Formula, System, Theory, Remark, Result
α-cristobalite SiO2(101) terminated by 4.9 non-geminal single silanol groups per nm², "reaction O-MoCl4* + MeOH → O-MoCl3(OMe)* + HCl (co-reactant's ligand exchange; following O-H* + MoCl5 → O-MoCl4* + HCl; the grafted Mo is bonded to one O of the surface), lateral cell area of 1.63 nm²", HSE06-D3(BJ)//r2SCAN+rVV10 with a ωB97M-V cluster correction, not checked against measurements, "adsorption energy before reaction (negative if bound) -1.10 eV; E_rxn (separated products vs. separated reactants) 0.15 eV; energy of reaction from isolated reactants to adsorbed products, before any product desorbs -0.31 eV; desorption energy of the volatile product 0.47 eV"
low-density amorphous InGaZnO4 (4.75 g/cm³), "Zn atom (bonded to 4 O; 2.50 Å from the defect) at interstitial H (charge -1; as a hydroxyl; nearest metals Zn at 2.5 Å, In at 2.6 Å, Zn at 2.6 Å, In at 3.0 Å and Zn at 3.0 Å)", LAK on r2SCAN geometries, "such values missed their lab check; a learned potential made the glass; it may ionize in a larger cell; metals trap two of the electrons, and in HSE06 such forms are almost never as stable as charge +1", ⁶⁷Zn quadrupole coupling C_Q (eQV_zz/h) -34.2 MHz